| Formula | System | Functional | Remark | Result |
|---|---|---|---|---|
| the reaction cyclo[C(CHCH)CHCHCHCH]* + O* → cyclo[C(CHC)CHCHCHCH]* + OH* on Ru(10-11) | - | harmonic transition-state theory on RPBE//rev-vdW-DF2 | - | common logarithm of the rate constant of the forward reaction in s⁻¹ per site, at 200 °C and unit coverages -1.2; common logarithm of the rate constant of the forward reaction in s⁻¹ per site, at 300 °C and unit coverages 1.3; common logarithm of the rate constant of the forward reaction in s⁻¹ per site, at 400 °C and unit coverages 3.1; log10 of the reverse rate constant in s⁻¹ at 300 °C, per site at unit coverages 3.0 |
| the reaction HCOOH* → CHOH* + O* on Rh(211) precovered with 1.7 hfac per nm² | 1.78 nm² cell, hfac: hexafluoroacetylacetonate | harmonic transition-state theory on rev-vdW-DF2 | this method missed its lab check on clean surfaces' barriers; the search may have missed a lower arrangement of the layer | base-10 logarithm of the forward reaction rate constant in s⁻¹ at 200 °C 0.7; base-10 logarithm of the forward reaction rate constant in s⁻¹ at 300 °C 2.7; base-10 logarithm of the forward reaction rate constant in s⁻¹ at 400 °C 4.1; log10 of the reverse rate constant in s⁻¹ at 300 °C, per site at unit coverages 3.3 |
| elementary step SiF4* → SiF3* + F* on Si-covered Mo(110) with 14.3 preadsorbed Si atoms per nm² | surface cell area 1.12 nm² | harmonic transition-state theory on rev-vdW-DF2 | this method missed its lab check on clean surfaces' barriers | base-10 logarithm of the forward reaction rate constant in s⁻¹ at 200 °C 2.3; base-10 logarithm of the forward reaction rate constant in s⁻¹ at 300 °C 3.9; base-10 logarithm of the forward reaction rate constant in s⁻¹ at 400 °C 5.1; log10 of the reverse rate constant in s⁻¹ at 300 °C, per site at unit coverages 3.0; log10 of the reactive uptake coefficient per gas-surface collision at T = 300 °C -9.3 |
| reaction RhCp(CO)* → Rh(CO)* + (Cp)* on Al/Rh-terminated RhAl(110) | - | harmonic transition-state theory on optB88-vdW//rev-vdW-DF2 | the same calculation in rev-vdW-DF2 missed its lab check on barriers | base-10 logarithm of the forward reaction rate constant in s⁻¹ at 200 °C 4.9; base-10 logarithm of the forward reaction rate constant in s⁻¹ at 300 °C 6.3; base-10 logarithm of the forward reaction rate constant in s⁻¹ at 400 °C 7.4; log10 of the reverse rate constant in s⁻¹ at 300 °C, per site at unit coverages 11.2 |
| the reaction CNH* → CN* + H* on Ir(111) | - | harmonic transition-state theory on rev-vdW-DF2 | this method missed its lab check on barriers | base-10 logarithm of the forward reaction rate constant in s⁻¹ at 200 °C 0.0; base-10 logarithm of the forward reaction rate constant in s⁻¹ at 300 °C 2.0; base-10 logarithm of the forward reaction rate constant in s⁻¹ at 400 °C 3.4; log10 of the reverse rate constant in s⁻¹ at 300 °C, per site at unit coverages 5.7 |